DFT results

Crystal & Symmetry & System & Theory & Remark & Result \\
\hline
indium(III) nitride & - & shear strain of +3% between the [1$\bar{1}$00] and [0001] directions & PET-OMat-S (machine-learned potential) & - & strain-induced change in total energy 2.337 meV atom⁻¹; σ$_{shear}$ 1.522 GPa \\
Y$_{2}$CuAgSn & Pm, No. 6 & - & SevenNet-0 (machine-learned potential) & doubtful: the cell and its end members may not have kept one structure & enthalpy of mixing ΔH$_{mix}$ from the Cmmm end members Y$_{2}$Cu$_{2}$Sn and Y$_{2}$Ag$_{2}$Sn 13.34 meV atom⁻¹ \\